r2SCAN on HSE06 geometries run on rutile titanium dioxide (space group P4_2/mnm), complex of F incorporated on the O sublattice and F incorporated on the O sublattice, charge 0, spin 1, about C2 symmetry, nucleus: Ti with 6 O at 2.00 to 2.03 Å, with the most spin, mean of 2 alike (remark: hardly checked against measurements for such a metal; the orbital term is left out, and may be large; in a test radical the isotropic part was over 25% off the all-electron value) finished: A_dip(⁴⁷Ti) (A∥ = A_iso + 2A_dip) = 4.04 MHz